r²SCAN predicts that InAu$_5$Ac (I$\bar{4}$m2) has a density of 14.82 g/cm³, a signed distance to the hull of all other phases (positive above) of -31 meV atom⁻¹, a cohesive energy per atom of 3.86 eV/atom and an electronic density of states at the Fermi level N(E$_F$) of 0.43 per eV per atom.

GGA-PBEsol gives PbCdY (I4/mmm) a density of 8.89 g/cm³ and an electronic density of states at the Fermi level N(E$_F$) of 0.32 per eV per atom.